First-principles data

interstitial K in amorphous NbN, relaxed from the largest voids, mean over sites by DFT-r2SCAN (remark: a learned potential made the glass) -> net Bader charge on K at the saddle point of the lowest-barrier jump 0.63 e, volume enclosed by the zero-flux surfaces around K at the lowest-barrier hop's saddle point 13.7 Å3, K magnetic moment at the saddle point of the easiest hop 0 Bohr magnetons, NN distance of K (saddle point, lowest-barrier hop) 2.35 Å